First-principles data

low-density a-InGaZnO₄ (ρ = 5.53 g/cm³), O atom (bonded to 3 In and 1 Ga; 2.69 Å from the defect) at interstitial H (charge -1; as H on metal; nearest metals Zn at 1.6 Å, Ga at 2.0 Å, Zn at 3.0 Å, Zn at 3.1 Å and In at 3.2 Å)
functional: LAK on r2SCAN geometries
remark: such values missed their lab check; a learned potential made the glass; usually not the lowest form at this charge
oxygen-17 quadrupolar coupling C_Q: -2.84 MHz